{"compound": "polar orthorhombic (Pca21) HfO2 with Nd on 6.25% of the cation sites and compensating vacancies on 1.56% of the O sites", "system": "lattice-matched to the polar phase's (111) plane under -2% biaxial strain, own minimum-energy orientation, cation disorder from a single Hf30Nd2O63 SQS", "method": "DFT (LDA)", "remark": "not checked against measurements", "energy relative to the polar o-phase (Pca2_1) film [meV per formula unit]": -0.9}
{"compound": "ZrO2 with the antipolar Pbca structure", "system": "epitaxially strained to the (011) plane of the polar phase at +3% biaxial strain, in its own lowest-energy orientation", "method": "DFT (LDA)", "remark": "not checked against measurements", "energy relative to the polar o-phase (Pca2_1) film [meV per formula unit]": 1.2}
{"compound": "tetragonal (P42/nmc) ZrO2 with Ba on 6.25% of the cation sites and compensating vacancies on 3.12% of the O sites", "system": "clamped to the polar phase's (111) plane at +2% biaxial strain, in its own lowest orientation, one quasi-random Zr30Ba2O62 cell", "method": "HSE06 on r²SCAN+rVV10 geometries", "remark": "the same calculation in r2SCAN+rVV10 missed its lab check; the polar phase is strongly distorted; the tetragonal cell is distorted, and is tetragonal only on average", "energy relative to the polar o-phase (Pca2_1) film [meV per formula unit]": -8.6}
{"compound": "Hf0.5Zr0.5O2 with the antipolar Pbca structure", "system": "lattice-matched to the polar phase's (101) plane under -2% biaxial strain, own minimum-energy orientation, cation disorder from a single Hf16Zr16O64 SQS", "method": "HSE06 on r²SCAN+rVV10 geometries", "remark": "not checked against measurements", "energy relative to the polar o-phase (Pca2_1) film [meV per formula unit]": -20.8}
{"compound": "tetragonal (P42/nmc) HfO2 with Sc on 12.5% of the cation sites and compensating vacancies on 3.12% of the O sites", "system": "clamped to the polar phase's (111) plane at 0% biaxial strain, in its own lowest orientation, one quasi-random Hf28Sc4O62 cell", "method": "r²SCAN+rVV10", "remark": "this method missed its lab check; the tetragonal cell is distorted, and is tetragonal only on average", "energy relative to the polar o-phase (Pca2_1) film [meV per formula unit]": 14.4}
{"compound": "monoclinic (P21/c) ZrO2 with La on 6.25% of the cation sites and Nb on 6.25% of the cation sites", "system": "clamped to the polar phase's (001) plane at 0% biaxial strain, in its own lowest orientation, one quasi-random Zr28La2Nb2O64 cell", "method": "DFT-PBEsol", "remark": "not checked against measurements", "energy relative to the polar o-phase (Pca2_1) film [meV per formula unit]": -28.2}
{"compound": "antipolar Pbca-Hf0.5Zr0.5O2 with 12.5% of the host cations replaced by cerium", "system": "lattice-matched to the polar phase's (001) plane under 0% biaxial strain, own minimum-energy orientation, cation disorder from a single Hf14Zr14Ce4O64 SQS", "method": "DFT-PBEsol", "remark": "not checked against measurements", "energy relative to the polar o-phase (Pca2_1) film [meV per formula unit]": -3.1}
{"compound": "polar orthorhombic (Pca21) HfO2 with Y on 6.25% of the cation sites and compensating vacancies on 1.56% of the O sites", "system": "lattice-matched to the polar phase's (001) plane under +2% biaxial strain, own minimum-energy orientation, cation disorder from a single Hf30Y2O63 SQS", "method": "HSE06 on r²SCAN+rVV10 geometries", "remark": "not checked against measurements", "energy relative to the polar o-phase (Pca2_1) film [meV per formula unit]": -12.2}